Computed values

Within BEEF-vdW, a sheet of Bi3Sb3S4Te5 (P1) (1 monolayer) (remark: doubtful) is found to have a conduction band minimum below the vacuum level of 4.46 eV.

Within HISS, a (010) film of TiSiO4 (titanium orthosilicate) (around 9 Å in thickness, indices relative to the ordered structure's axes) is found to have a conduction band minimum below the vacuum level of 4.89 eV.

a (101)-oriented BaIn2Te4 surface (P4/nbm) (13.6 Å slab) was studied in LDA, where its conduction band minimum below the vacuum level equals 4.43 eV.

Within HISS, the (100) surface of InGa3N4 (I-42m) (9.3 Å film) is found to have a conduction band minimum below the vacuum level of 3.01 eV.

Within TM, a (10-10)-oriented Cd6S2Se3Te surface (P31m) (12.9 Å slab) is found to have a conduction band minimum below the vacuum level of 4.21 eV.

a (100)-oriented CuNiO2 surface (C2/m) (12.1 Å slab) was studied in HSE06 (remark: doubtful: this k-mesh is coarse for a metal), where its conduction band minimum below the vacuum level equals 3.22 eV.

Within SOGGA, a sheet of InGaSSe is found to have a conduction band minimum below the vacuum level of 4.56 eV.

Within HSE12+SOC, the (100) surface plane of NbAsO5 (niobium oxide arsenate) (P4/n) (6.6 Å slab) is found to have a conduction band minimum below the vacuum level of 4.65 eV.